crystal, system, method, remark, result
"bare Si0.5Ge0.5(100), with buckled dimers (p(2×2))", "one impact of a neutral 15 eV Ar atom, incident along the normal, aimed at a point 0.1 Å from the middle of the widest gap between the top atoms, on a line that passes 0.51 Å from Ge 2.9 Å below the top and 1.52 Å from Ge 4.3 Å below the top, slab at 0 K, depths below the host's highest atom, negative above it", r²SCAN molecular dynamics, "one trajectory, not a mean", slab kinetic energy at 227.3 fs 3.57 eV; slab kinetic energy at 311.3 fs 5.40 eV
"clean Si(100) (p(2×2), buckled dimers)", "one impact of a neutral 25 eV H atom, normally incident, aimed 1.79 Å from a top-layer Si atom and 0.84 Å from one 1.4 Å deep, substrate temperature 0 K, depths relative to the highest substrate atom, negative above it", r²SCAN molecular dynamics, "the pseudopotentials make the closest collision's repulsion too low; one trajectory, not a mean", slab kinetic energy at 0.1 fs 0.00 eV; slab kinetic energy at 1 fs 0.00 eV; slab kinetic energy at 1.9 fs 0.00 eV; slab kinetic energy at 2.8 fs 0.00 eV; slab kinetic energy at 3.7 fs 0.00 eV; slab kinetic energy at 4.6 fs 0.01 eV
WSe2 in the monolayer limit, "one impact of a neutral 15 eV Ar atom, normal incidence, aimed 0.1 Å from the highest W atom, path passing 1.84 Å from one top Se and 1.87 Å from another, slab at 0 K, depth below the host's highest atom (negative above)", r²SCAN molecular dynamics, "one trajectory, not a mean", slab kinetic energy at 65 fs 3.45 eV; slab kinetic energy at 79.5 fs 3.06 eV; slab kinetic energy at 92.7 fs 3.82 eV; slab kinetic energy at 105.7 fs 4.07 eV; slab kinetic energy at 147.4 fs 5.38 eV; slab kinetic energy at 229.8 fs 4.48 eV
"α-cristobalite SiO2(101) with 4.9 single silanols per nm², after adding 4.9 HCl per nm²", "one impact of a neutral 25 eV Ar atom, incident along the normal, aimed at a point 0.1 Å from the highest Si atom, on a line that passes 1.42 Å from Cl 2.3 Å above the top and 0.07 Å from H 0.8 Å above the top, slab at 0 K, depths below the host's highest atom, negative above it", r²SCAN molecular dynamics, "the total energy wasn't well conserved; one trajectory, not a mean", slab kinetic energy at 33.9 fs 7.10 eV; slab kinetic energy at 41.4 fs 8.22 eV; slab kinetic energy at 87.5 fs 8.84 eV; slab kinetic energy at 161.7 fs 10.71 eV; slab kinetic energy at 304.7 fs 5.36 eV; slab kinetic energy at 443.7 fs 5.17 eV
β-Si3N4(0001) covered with OH (6.0 nm⁻²) and NH (6.0 nm⁻²), "one impact of a neutral 25 eV Ar atom, incident along the normal, on a line that passes 1.51 Å from H 1.1 Å above the top and 0.44 Å from H 0.5 Å above the top, slab temperature 0 K, depth below the host's uppermost atom (above it counts as negative)", r²SCAN molecular dynamics, "one trajectory, not a mean", slab kinetic energy at 39.9 fs 8.54 eV; slab kinetic energy at 59.6 fs 6.59 eV; slab kinetic energy at 94 fs 5.62 eV; slab kinetic energy at 122.6 fs 8.31 eV; slab kinetic energy at 149.9 fs 7.47 eV; slab kinetic energy at 177.1 fs 6.85 eV
free-standing single-layer graphene, "one impact of a neutral 50 eV Ar atom, impact along the surface normal, target point offset 0.1 Å from the center of the largest top-layer opening, initial lateral distances 1.32 and 1.36 Å to top C atoms, substrate temperature 0 K, depths referenced to the highest host atom, positive inward", r²SCAN molecular dynamics, "one trajectory, not a mean", slab kinetic energy at 219.6 fs 21.39 eV